DFT results

cadmium(II) selenide (space group R3m) was studied in DFT-PBEsol, where its lowest zone-centre optic mode frequency (negative when imaginary) equals 21.17 cm^-1.
silver metagermanate (space group Cc) was studied in PBE0, where its theoretical minimum direct band gap equals 2.714 eV.
NiFeTi4 (space group P4/mmm) was studied in PET-OMat-S (machine-learned potential), where its lowest zone-centre optic mode frequency (negative when imaginary) equals 100.1 cm^-1.
In experiments on ZnSe (F-43m), the thermal conductivity is 0.19 W/(cm K) (298 K). cubic zinc monoselenide was studied in DFT-PBEsol, where its lattice thermal conductivity at 300 K, averaged over x, y and z equals 19.94 W/m-K and its isotropic average of the lattice thermal conductivity tensor at 300 K in the absence of isotopic disorder equals 21.00 W/m-K.
ordered LuTe0.5S0.5 (space group R3m) was studied in DFT-PBEsol (remark: without LO-TO splitting), where its highest phonon wavenumber at q = 0 (without LO–TO splitting) equals 314 cm^-1.
Within DFT-r2SCAN, TiNbTa (space group Imma) is found to have a D(E) averaged from about 0.2 eV below to about 0.2 eV above EF of 1.343 states/eV per atom, a shear modulus (VRH average) of 39.11 GPa, an aggregate Young's modulus Y (VRH) of 108.7 GPa, an isotropic Poisson ratio (VRH) of 0.389, a longitudinal acoustic velocity (polycrystalline average) of 4.632 km s⁻¹ and a polycrystalline transverse sound velocity of 1.974 km s⁻¹.
Pb2CaBr5Cl (space group Cm) was studied in DFT-r2SCAN (remark: doubtful: it includes the strain energy of another functional's geometry), where its ΔE_mix vs. C2/m CaPb2Br6 and C2/m CaPb2Cl6 equals -2.000 meV atom⁻¹.
Ba2GeO4 (space group I4/mmm) was studied in GW (G0W0 from PBEsol), where its theoretical band gap equals 4.18 eV.
In3MgBa2 (space group Cm) ((001)-plane biaxial strain: +1.5%) was studied in DFT-PBEsol, where its D(E) averaged from about 0.2 eV below to about 0.2 eV above EF equals 0.579 states/eV per atom, its E(ε) − E(0) equals 3.159 meV atom⁻¹ and its average in-plane stress (σxx + σyy)/2 (tensile > 0) equals 1.006 GPa.
Within DFT-r2SCAN, nickel metasilicate (space group R-3) (in the NiGeO3 lattice) is found to have a lowest zone-centre optic mode frequency (negative when imaginary) of 164.7 cm^-1.
Within r2SCAN+SOC, Nb2GaP (space group R-3m) (on the lattice of Zr2GaP) is found to have a theoretical band gap of 0.00 eV.
Within DFT-r2SCAN, Ca2SrBa3S6 (space group Cm) is found to have a mean separation ⟨d⟩ between barium and its 6 closest neighbors of 3.150 Å and a mean separation ⟨d⟩ between strontium and its 6 closest neighbors of 3.056 Å.